Calculations on the reduction of neutral [WOF3(OH)(H2O)] to its monoanion [WOF3(OH)(H2O)]⁻ in water with LC-ωPBE-D3(BJ)/SMD//B3LYP-D4 with no outer waters and a literature proton hydration energy (remark: the same calculation in ωB97M-V/SMD missed its lab check; the method's mean absolute error on like measurements is 0.44 V) yield a standard potential E° vs. SHE of -0.21 V.

Calculations on the aqueous half-reaction [GeCl(OH)3] + 2 e⁻ ⇌ [GeOCl(OH)]²⁻ + H2O with r2SCAN-D4/SMD//B3LYP-D4 with 12 explicit outer waters (remark: the method's mean absolute error on like measurements is 0.30 V) yield a standard potential E° vs. SHE of -0.72 V.

Calculations on the reduction of neutral [WF5(OH)] to its monoanion [WF5(OH)]⁻ in water with ωB97M-V/C-PCM//B3LYP-D4 with no outer waters and a literature proton hydration energy (remark: the same calculation in ωB97M-V/SMD missed its lab check) yield a standard potential E° vs. SHE of 0.76 V.